Computed values

Within harmonic transition-state theory on RPBE//rev-vdW-DF2, the reaction Ru(CH2CHCH2)2(cod)* → Ru(cyclo[CCH2CH2CHCHCH2CH2CH])(CH2CHCH2)2* + H* on Ru(0001) precovered with 7.5 O per nm² (1.59 nm² cell, cod: 1,5-cyclooctadiene) (remark: the barrier may be too high, as the path starts above the reactants' lowest state; any barrier to entering the layer is left out; may be too fast, as any rise to the separated fragments isn't counted) is found to have a log₁₀ of the reaction probability per gas-surface collision at 300 °C, without blocking by the layer of -23.4.

(CH3)2NNH2* → CH3N(CH2)NH2* + H* on Cp-precovered Ir(111) (1.9 Cp/nm²) (1.61 nm² cell) was studied in harmonic transition-state theory on r²SCAN+rVV10//rev-vdW-DF2 (remark: the same calculation in rev-vdW-DF2 missed its lab check on clean surfaces' barriers; the layer has a lower arrangement that the search missed; any barrier to entering the layer is left out; may be too fast, as any rise to the separated fragments isn't counted), where its log₁₀ of the reaction probability per gas-surface collision at 300 °C, without blocking by the layer equals 0.0.

Within harmonic transition-state theory on RPBE//rev-vdW-DF2, *H2O → *OH + *H on CO*-precovered Mo(321), 9.0 CO* nm⁻² (1.11 nm² cell) (remark: the layer has a lower arrangement that the search missed; the layer rearranges into a higher form than its reference, and a lower one may exist; the search may have missed a lower arrangement of the layer; any barrier to entering the layer is left out) is found to have a log₁₀ of the reaction probability per gas-surface collision at 300 °C, without blocking by the layer of -7.0.

RhCl(CO)2(a) → Rh(CO)2(a) + Cl(a) on the Rh(211) surface with a preadsorbed oxygen density of 7.5 atoms/nm² (1.07 nm² cell) was studied in harmonic transition-state theory on rev-vdW-DF2 (remark: this method missed its lab check on clean surfaces' barriers; the barrier may be too high, as the path starts above the reactants' lowest state; the layer rearranges into a higher form than its reference, and a lower one may exist; may be too fast, as any rise to the separated fragments isn't counted), where its log₁₀ of the reaction probability per gas-surface collision at 300 °C, without blocking by the layer equals 0.0.